DFT results

At the r²SCAN level, MnFeAl2 (Cmmm) shows a mean interband ε″ (800–2500 nm) of 34.
According to r²SCAN, CaAu2P (Cm) has a mean interband ε″ (800–2500 nm) of 6.1.
According to r²SCAN, Sr2CaAu2 (P4/mbm, No. 127) has a mean interband ε″ (800–2500 nm) of 38.
At the r²SCAN level, Ag12Zn3Ga (P4/mmm, No. 123) shows a mean interband ε″ (800–2500 nm) of 25.
According to r²SCAN, LaRhZnSi2 (I-4m2) has a mean interband ε″ (800–2500 nm) of 27.
According to r²SCAN, ScZr2 (P6/mmm, No. 191) has a mean interband ε″ (800–2500 nm) of 32.
According to r²SCAN, Ca2YZn4Ge4 (Immm, No. 71) has a mean interband ε″ (800–2500 nm) of 14.
According to r²SCAN, Pt2GaGe (P2_1/m, No. 11) has a mean interband ε″ (800–2500 nm) of 23.
According to r²SCAN, Sc4InC2Bi (P-6m2, No. 187) has a mean interband ε″ (800–2500 nm) of 25.
According to r²SCAN, ZrTaAl2 (Pnma, No. 62) has a mean interband ε″ (800–2500 nm) of 35.
At the r²SCAN level, Pd12Sn3Ge (P4/mmm) shows a mean interband ε″ (800–2500 nm) of 48.
According to r²SCAN, Ta2Ni3Ir3 (Pmmm, No. 47) has a mean interband ε″ (800–2500 nm) of 39.
According to r²SCAN, Y2AuGa (P4/mmm) has a mean interband ε″ (800–2500 nm) of 27.
At the r²SCAN level, YScZn17 (R3m, No. 160) shows a mean interband ε″ (800–2500 nm) of 49.
At the r²SCAN level, Mg3PtAl3Ge2 (P-62m, No. 189) shows a mean interband ε″ (800–2500 nm) of 14.
According to r²SCAN, Sr3Ag2Au9 (Immm, No. 71) has a mean interband ε″ (800–2500 nm) of 40.
According to r²SCAN, LaCo2BP (I4mm, No. 107) has a mean interband ε″ (800–2500 nm) of 30.
According to r²SCAN, BaSr2Au9 (R-3m, No. 166) has a mean interband ε″ (800–2500 nm) of 43.
At the r²SCAN level, Hf5MoZn4 (P4/mmm, No. 123) shows a mean interband ε″ (800–2500 nm) of 33.
According to r²SCAN, NiCu6Au5 (Cmmm, No. 65) has a mean interband ε″ (800–2500 nm) of 34.
According to r²SCAN, Hf6RuIn2 (P-62m) has a mean interband ε″ (800–2500 nm) of 32.
According to r²SCAN, TiNbGa6 (P4/mmm, No. 123) has a mean interband ε″ (800–2500 nm) of 21.
At the r²SCAN level, Pd2Pt4Ag (C2/m, No. 12) shows a mean interband ε″ (800–2500 nm) of 81.
According to r2SCAN+rVV10, Ca2NiRh (R3m, No. 160) has a mean interband ε″ (800–2500 nm) of 22.